r²SCAN predicts that the Sr 3d XPS peak of Mg2 Si10 Sr11 [C2/m, #12] (reference: strontium, in space group 225) has a Fermi-referenced E_B of 133.31 eV, a XPS chemical shift of -0.89 eV, a ΔBE (initial-state contribution) of -1.04 eV and a final-state screening contribution to the chemical shift of 0.15 eV.